Computed values

According to HSE06, substitutional Zr on the Se site in freestanding 2H-WSe₂ monolayer (remark: such values missed their lab check) has a (0/−1) charge transition level above the VBM of 2.33 eV, a (0/−1) charge transition level below the CBM of -0.26 eV and a vacuum-referenced (0/-1) charge transition level of -3.14 eV.